Calculated properties

According to HSE06 on r2SCAN geometries, an O atom (bonded to 2 In and 1 Zn at 1.94 to 2.08 Å) in low-density amorphous InGaZnO4 (5.24 g/cm³) (defect-free, quenched sample 7) (remark: such values missed their lab check; a learned potential made the glass) has a ¹⁷O quadrupole coupling C_Q (eQV_zz/h) of 5.60 MHz.

According to LAK on r2SCAN geometries, an O atom (bonded to 2 In and 2 Zn at 1.98 to 2.23 Å) in amorphous In-Ga-Zn-O (In:Ga:Zn = 4:2:3) (defect-free, quenched sample 5) (remark: such values missed their lab check; a learned potential made the glass; the sign means little, as η is near 1) has a ¹⁷O quadrupole coupling C_Q (eQV_zz/h) of -2.00 MHz.

According to LAK on r2SCAN geometries, an O atom (bonded to 3 In at 2.03 to 2.07 Å) (the higher in coupling of 2 such) in amorphous In2O3 (defect-free, quenched sample 2) (remark: such values missed their lab check; a learned potential made the glass) has a ¹⁷O quadrupole coupling C_Q (eQV_zz/h) of 5.71 MHz.

According to DFT (r2SCAN), an O atom (bonded to 4 Ga; 3.00 Å from the defect) at an O vacancy holding two H (charge 0; as two H on metals; the missing O was bonded to 3 Ga; nearest metals Ga at 1.7 Å, Ga at 1.9 Å, Ga at 2.1 Å, Ga at 2.9 Å and Ga at 3.2 Å) in amorphous Ga2O3 (remark: such values missed their lab check; a learned potential made the glass; the sign means little, as η is near 1) has a ¹⁷O quadrupole coupling C_Q (eQV_zz/h) of 2.23 MHz and an EFG asymmetry parameter η of 0.97.

At the LAK on r2SCAN geometries level, an O atom (bonded to 2 In and 1 Ga; 2.97 Å from the defect) at an O vacancy holding one H (charge -1; as H on metal; the missing O was bonded to 3 In and 1 Ga; nearest metals In at 1.8 Å, In at 2.4 Å, Ga at 2.6 Å, In at 3.5 Å and In at 3.6 Å) in amorphous In-Ga-Zn-O (In:Ga:Zn = 2:1:1) (remark: such values missed their lab check; a learned potential made the glass; it may ionize in a larger cell; metals trap two of the electrons, and in HSE06 such forms are almost never as stable as charge +1; includes a lasting rearrangement of the glass) shows a ¹⁷O quadrupole coupling C_Q (eQV_zz/h) of 4.66 MHz.

At the LAK on r2SCAN geometries level, an O atom (bonded to 4 Zn; 2.58 Å from the defect) at an O vacancy (charge +2; the missing O was bonded to 1 In and 3 Zn; nearest metals In at 2.0 Å, Zn at 2.4 Å, Zn at 2.4 Å, Zn at 2.5 Å and Zn at 3.1 Å) in amorphous In-Ga-Zn oxide (In:Ga:Zn = 1:1:4) (remark: such values missed their lab check; a learned potential made the glass; the sign means little, as η is near 1) shows a ¹⁷O quadrupole coupling C_Q (eQV_zz/h) of -2.56 MHz.

At the LAK on r2SCAN geometries level, an O atom (bonded to 2 In and 2 Zn at 1.99 to 2.15 Å) (the higher in coupling of 2 such) in amorphous In-Ga-Zn-O (In:Ga:Zn = 5:1:6) (defect-free, quenched sample 2) (remark: such values missed their lab check; a learned potential made the glass) shows a ¹⁷O quadrupole coupling C_Q (eQV_zz/h) of -2.29 MHz.

According to HSE06 on r2SCAN geometries, an O atom (bonded to 3 In; 3.72 Å from the defect) at interstitial H (charge -1; as a hydroxyl; nearest metals Zn at 2.2 Å, In at 2.4 Å, In at 2.6 Å, Ga at 2.7 Å and Zn at 3.2 Å) in amorphous In-Ga-Zn-O (In:Ga:Zn = 4:1:1) (remark: such values missed their lab check; a learned potential made the glass; the structure isn't a minimum in HSE06; metals trap two of the electrons, and in HSE06 such forms are almost never as stable as charge +1; includes a lasting rearrangement of the glass) has a ¹⁷O quadrupole coupling C_Q (eQV_zz/h) of 5.57 MHz.

At the DFT (r2SCAN) level, an O atom (bonded to 1 In, 2 Ga and 1 Zn; 2.62 Å from the defect) at an O vacancy holding two H (charge +2; as one H on metal and a hydroxyl; the missing O was bonded to 2 In, 1 Ga and 1 Zn; nearest metals Zn at 2.0 Å, Ga at 2.1 Å, In at 2.5 Å, In at 2.9 Å and Ga at 3.2 Å) in amorphous In-Ga-Zn-O (In:Ga:Zn = 1:2:1) (remark: such values missed their lab check; a learned potential made the glass) shows a ¹⁷O quadrupole coupling C_Q (eQV_zz/h) of 2.96 MHz and an EFG asymmetry parameter η of 0.82.

According to LAK on r2SCAN geometries, an O atom (bonded to 3 In and 1 Ga; 3.98 Å from the defect) at interstitial H (charge -1; as a hydroxyl; nearest metals Ga at 2.4 Å, In at 2.6 Å, In at 2.7 Å, Zn at 3.3 Å and In at 3.6 Å) in amorphous In-Ga-Zn oxide (In:Ga:Zn = 3:1:2) (remark: such values missed their lab check; a learned potential made the glass; it may ionize in a larger cell; metals trap two of the electrons, and in HSE06 such forms are almost never as stable as charge +1) has a ¹⁷O quadrupole coupling C_Q (eQV_zz/h) of 2.53 MHz.

At the DFT (r2SCAN) level, an O atom (bonded to 4 In at 2.15 to 2.41 Å) in amorphous In-Ga-Zn oxide (In:Ga:Zn = 1:1:2) (defect-free, quenched sample 3) (remark: such values missed their lab check; a learned potential made the glass) shows a ¹⁷O quadrupole coupling C_Q (eQV_zz/h) of -1.90 MHz and an EFG asymmetry parameter η of 0.87.